Computed values

## C at the coincidence interface of Ir(111) with N-terminated WC-type TaN(0001), one solute atom per 1.02 nm², matched at 16:13 surface cells, rotated by 13.9°, TaN strained by 2.7% and 2.7%
r²SCAN results
remark: not checked against measurements; an idealized interface, with no sites tried inside the TaN; the fracture surfaces are metastable
E_FS^seg, bulk Ir interstitial site to TaN fracture surface (negative if bound): -1.29 eV

## gas-phase dissociation Hf(OMe)3(OSiMe3) → Hf(OMe)3 + OSiMe3
r2SCAN-D4//ωB97X-D3(BJ) results
remark: not checked against measurements
bond dissociation energy (BDE) at 0 K: 5.74 eV

## scission of the germanium–oxygen bond in Ge(OH)F2-OSiH3 (a molecular model for the oxide of SiGe) by HCl in water, associative mechanism, 3 additional explicit waters, preformed etchant complex at 1 mol/L
ωB97M-V/SMD//B3LYP-D4 results
remark: this method missed its lab check
IM3 adduct electronic energy (vs. free reactants): -71.6 kJ/mol
ΔE_el(separated reactants → TS4, Ge–O scission): -48.2 kJ/mol
product complex (PC) electronic energy relative to infinitely separated reactants: -66.1 kJ/mol

## clean anatase TiO2(101), Al atom (bonded to 3 C, and to O of the surface) of intact adsorbed AlMe3, θ = 0.86 nm⁻²
HSE06 ΔSCF on r2SCAN+rVV10 geometries results
remark: not checked against measurements
Al 2p3/2 binding energy shift relative to Al bonded to 3 C in gas-phase trimethylaluminum: -1.55 eV

## monoclinic ZrO2 (space group P21/c), Ba on Zr's site, net spin 2 μB at charge +2 and 1 μB at charge +1
HISS results
remark: the same atoms are lower as another defect; such values missed their lab check
vertical luminescence energy for conduction-band electron capture, initial defect charge +2: 3.52 eV

## an SnS-type monolayer of SnTe, at -2% strain along the zigzag axis with the other axis held, in a form that is relaxed from a start with the two planes slid opposite ways, and the metals close together between the chalcogens, on the polar form's lattice
r2SCAN+rVV10 results
remark: not checked against measurements
ΔE vs. the polar structure: 107.69 meV per 4-atom cell

## aqueous-phase HF attack that cleaves the Y–O bond of the Y-silicate model cluster Y(OH)2(H2O)-OSi(OH)3, extra explicit waters: 3, etchant: 1 M, path: new group binds to the metal first
ωB97M-V/SMD//B3LYP-D4 results
remark: this method missed its lab check; includes the metal's uptake of water; the metal may hold too few waters; forms with a further bridge, which can be much lower, were left out
free energy of the Y–F bond-forming transition state TS1 relative to the isolated reactants at 25 °C: -65.2 kJ/mol
G(intermediate) − G(separated reactants) at 25 °C (bond intact, new non-aqua ligand on the metal): -97.9 kJ/mol
Gibbs energy of the Y–O cleavage transition state (TS2) at 25 °C measured from the reactants at infinite separation: -61.7 kJ/mol

## aqueous Ge-O scission with HCl as the etching species (Ge(OH)-OGeOH cluster for GeO), associative mechanism, 3 additional explicit waters, preformed etchant complex at 1 mol/L
PBE0-D3(BJ)/SMD//B3LYP-D4 results
remark: this method missed its lab check; the change with temperature is unreliable
log10 of the per-bond transition state theory rate in s⁻¹ at 80 °C with 1 M preformed etchant complex: 9.2

## amorphous In-Ga-Zn oxide (In:Ga:Zn = 2:3:1), In atom (bonded to 5 O; 2.52 Å from the defect) at interstitial H (charge +1; as a hydroxyl; nearest metals In at 2.5 Å, In at 2.6 Å, In at 2.8 Å, In at 2.9 Å and Ga at 3.1 Å)
r²SCAN results
remark: not checked against measurements; a learned potential made the glass; without the cell's charged background, about 0.2 eV higher per unit of positive charge; with the core hole its sign may differ
initial-state In 1s core-level binding energy shift relative to the In average in the defect-free film: 0.44 eV
In 1s binding energy shift without final-state effects, relative to the same atom in the absence of the defect: 0.32 eV

## Si-Ge bond breaking by OH⁻(aq) in SiGe modeled as a SiH2(GeH3)-GeH3 cluster, 1 further explicit water, etchant at 1 mol/L, an alternative to the lowest path found, direct path with no adduct
r2SCAN-D4/SMD//B3LYP-D4 results
remark: this method missed its lab check; with so few waters the barrier may be far off; ωB97M-V's barriers for Ge and SiGe are far above those from measured etch rates
ΔG‡(25 °C, largest rise from reactants or any earlier minimum): 41.1 kJ/mol

## step CH3CH(CH3)OH* → CH3C(CH3)OH* + H* on TMM-precovered Ru(0001) (2.9 TMM/nm²), 1.02 nm² cell, tmm: trimethylenemethane
optB88-vdW//rev-vdW-DF2 results
remark: the same calculation in rev-vdW-DF2 missed its lab check on clean surfaces' barriers; it binds differently on the clean surface
change in apparent activation energy relative to the clean surface, both measured from the gas phase: 1.15 eV

## otherwise H-covered Si(110), band of the symmetric C-H stretch of CH3 bonded to Si (mixed with the symmetric C-H stretch of CH3 bonded to Ga; one mode per cell) at the reacting site after the step Ga(CH3)3(g) → Ga(CH3)2* + CH3* (at two bonded surface atoms (bare Si and bare Si)), 1.3 nm² cell
rev-vdW-DF2 results
remark: not checked against measurements; the product may have lower forms
IR intensity per cell with the field normal to the surface: 3.4 km/mol